| formula | space group | system | functional | remark | limiting margin for splitting neutral water by HSE06 at the most stable face [eV] |
|---|---|---|---|---|---|
| Ba2ZnTeO6 (111) | Fm-3m | against: water | band alignment (HSE06, as a correction to r2SCAN+rVV10) | about 0.9 eV less on a face of like energy | 0.52 |